Computed values

* Ba2BiBr (space group R-3m): r2SCAN+rVV10 highest hole effective mass in any crystal direction 2.40 mₑ, energy separation to the next band at the valence band maximum 0.00 eV, minimum energy separation to the next conduction band for states near the CBM 1.84 eV, minimum energy spacing between the highest and second-highest valence bands near the band edge 0.00 eV, limited electron DOS mass 1.01 mₑ